| Formula | Space group | Case | Theory | Remark | Result |
|---|---|---|---|---|---|
| Cs2Au2HfSe4 | C222 | on the lattice of Cs2Ag2HfSe4 | DD-RSH-CAM | - | theoretical energy band gap 2.32 eV |
| LaYCN2O2 | P3m1 | - | r2SCAN | doubtful | electron effective mass 0.92 m0 |
| Pd5PbP | P4/mmm | - | HSE06 | - | density of states within about 0.2 eV of the Fermi energy 0.269 states/eV per atom |
| Zn4InPbSi2As8 | Amm2 | +1% uniaxial strain along [010] | SevenNet-l3i5 (machine-learned potential) | - | V/N 24.7 Å³ per atom |